Calculated properties

hexagonal OsB, hydrogen in an interstitial position (H_i) by r2SCAN meta-GGA -> binding energy of a single interstitial H atom -1.39 eV, relaxation volume Ω_rel of an interstitial hydrogen atom 3.0 Å^3, change in total magnetic moment of the cell on adding one H atom 0.00 μB
anticotunnite Mg2Ge, hydrogen in an interstitial position (H_i) by r2SCAN meta-GGA -> binding energy of a single interstitial H atom -0.45 eV, relaxation volume Ω_rel of an interstitial hydrogen atom 5.2 Å^3, change in total magnetic moment of the cell on adding one H atom 0.00 μB